DFT results

At the transition-state theory on rev-vdW-DF2//r2SCAN+rVV10 (no better than guessing on published processes) level, the initial uptake of HfI4 after the inhibitor butylphosphonic acid (100 Pa; a layer with a one-molecule gap in each cell wherever it stays) on bare Ru(0001) surface relative to amorphous HfO₂ with 6.7 OH nm⁻² (P_prec = 10 Pa) (remark: this method missed its lab check on sticking probabilities; first steps on ideal surfaces, not a film's selectivity; one patch of a glass that a learned potential made; this approach missed its lab check on selectivity; uptake on HfO2 may be too high; uptake on Ru(0001) is rough) shows a log10 of the uptake rate on Ru(0001) over that on HfO2 (150 °C) of -17.6 and a log10 of the uptake rate on Ru(0001) over that on HfO2 (250 °C) of -14.3.